Computed values

In2Pd4YCa(10-11) (P-6m2), terminated by half a layer of In over Y / r2SCAN / work function Φ: 3.24 eV
Ni2EuP4(111) (Fddd), terminated by Eu over 2 P / r2SCAN / work function Φ: 3.53 eV
Al3RhCa2(0001) (P6_3/mmc), terminated by Ca over 3 Al / r2SCAN / work function Φ: 1.60 eV
Pd2Sr2Ge(010) (Fdd2), terminated by half a layer of Ge over Sr / r2SCAN / work function Φ: 2.69 eV
Gd2CBr(0001) (P6_3/mmc), terminated by Br over Gd / r2SCAN / work function Φ: 4.82 eV
B19 PtTi(001) (Pmma), terminated by Pt over Ti / r2SCAN / work function Φ: 4.61 eV
TaSiAs(001) (P4/nmm), terminated by As over Ta / r2SCAN / work function Φ: 5.21 eV
In(110) (I4/mmm), terminated by half a layer of In over In / r2SCAN / work function Φ: 4.05 eV [observed: In (I4/mmm): work function 4.2 eV (clean surface in vacuum)]
InNb3(100) (Pm-3n), terminated by Nb2In over Nb / r2SCAN / work function Φ: 4.27 eV
Al4Cr3(103) (I4/mmm), terminated by Al over Al / r2SCAN / work function Φ: 4.35 eV
CsCl-type IrGa (Pm-3m), (111) surface, ending in Ga over Ir / r2SCAN / work function Φ: 4.85 eV
Sn2Cu5S7(001) (C2), terminated by half a layer of Cu over S / r2SCAN / work function Φ: 5.63 eV
AuPd2Ca5(101) (I4/mcm), terminated by half a layer of Ca over Ca and Pd / r2SCAN / work function Φ: 2.72 eV
Zn2AgSc3(100) (P4/mmm), terminated by half a layer of AgZn2 over 3 Sc / r2SCAN / work function Φ: 3.82 eV
BaO3(011) (Aea2), terminated by half a layer of Ba over half a layer of O and O / r2SCAN / work function Φ: 3.55 eV
Zr3Pt4 (R-3), (11-20) surface, ending in Zr over Pt / r2SCAN / work function Φ: 3.59 eV
Al16Ir7Ti6(110) (Fm-3m), terminated by Ti2Ir3Al8 over Ti2Al2 / r2SCAN / work function Φ: 4.59 eV
CoFe3Si4(10-11) (R3), terminated by Fe over Si and FeSi / r2SCAN / work function Φ: 4.30 eV
In4Pt3Sr2(21-30) (P-62m), terminated by 2 Sr (out of Sr2Pt) over Pt, In (out of SrPtIn), Pt (out of SrPtIn), In, Pt, In, In (out of PtIn), PtIn (out of PtIn2), In, In, 2 In, Pt and Sr / r2SCAN / work function Φ: 3.08 eV
AgHf2(103) (I4/mmm), terminated by AgHf2 over AgHf2 / r2SCAN / work function Φ: 4.13 eV
La6NiGa2 (P-62m), (11-20) surface, ending in 2 La over NiGa2 / r2SCAN / work function Φ: 2.73 eV
VYB4(100) (Pbam), terminated by B (out of YVB2) over B, YVB (out of YVB2) and B / r2SCAN / work function Φ: 4.39 eV
Al10V(110) (Fd-3m), terminated by 2 Al over 2 Al (out of 5 Al) and VAl5 / r2SCAN / work function Φ: 4.54 eV
In2AuZr3(001) (P4/mmm), terminated by Zr over In, Zr and Au / r2SCAN / work function Φ: 4.24 eV